DFT results

We ran r²SCAN on a 2D form of gallium(II) sulfide (+1% in-plane uniaxial strain perpendicular to the shortest lattice vector, other dimensions fixed) and found that its conduction band minimum below the vacuum level is 3.80 eV.